ε-FeSi-type nickel monosilicide, substitutional Al impurity at the Si site, 1 in every 16 substituted by PBEsol -> substitution energy -0.77 eV
wurtzite-derived cadmium germanium nitride(010) surface, t_film = 13.7 Å by LDA -> ionization energy 6.03 eV
Al7BSb8 (space group #44) by HSEsol -> mean electron mass 0.19 m_e
Hf4NiSn (space group #124) by PBEsol (remark: without LO-TO splitting) -> top optical phonon 264 cm-1
VCo7 (space group #187), neutral Co vacancy (site 1 of 3), V-rich limit, 24-atom supercell by PBEsol (remark: doubtful) -> defect formation energy 2.35 eV
Ag3GaTe4 (space group I-42m) by r²SCAN -> lattice constant a 6.237 Å, lattice constant c 12.67 Å
Sc4N2Te3 (space group #62) by DSH -> calculated widest gap near the Fermi level 2.099 eV, calculated gap between filled and empty levels 2.099 eV
silicon phosphide, neutral antisite P on the Si sublattice in a sheet, calculated in a cell of 64 atoms by LDA -> work function 4.37 eV
Sc2SbS (space group Pnma) by r²SCAN -> lattice constant a 6.703 Å, lattice constant b 4.001 Å, lattice constant c 13.23 Å, density 4.563 g/cm³, mean distance to the nearest neighbour 2.649 Å, shortest distance between two atoms 2.531 Å
MoIrCo3Ni3 (space group #115), neutral Mo vacancy, calculated in a cell of 32 atoms by PBEsol+DMFT -> largest lasting moment of a d shell in the paramagnet 0.769 μB, largest instantaneous moment of a d shell 1.794 μB
A15 Ta3Au by PBEsol -> density of states within about 0.4 eV of the Fermi level 1.104 states/eV per atom
TaIrSi(001) surface (space group #62), t_film = 10.9 Å by PET-MAD-S 1.6 (machine-learned potential) -> surface energy 2.91 J/m2